1. CaLaPd8B2 in P6/mmm, no. 191: DFT (r2SCAN) L* 80, CIELAB a* (+ red, − green) 0.00, CIELAB b* 2, CIELAB chroma 2
2. SrSbAs in Cm, no. 8: r2SCAN+rVV10 L* 70, CIELAB a* (+ red, − green) 0.00, CIELAB b* -6, CIELAB chroma 6
3. AcTcPO in P4/nmm, no. 129: DFT (r2SCAN) L* 58, CIELAB a* (+ red, − green) 3, CIELAB b* -3, CIELAB chroma 5
4. Ta5Mo4 in P-3m1, no. 164: DFT (r2SCAN) L* 79, CIELAB a* (+ red, − green) 0.00, CIELAB b* 1, CIELAB chroma 1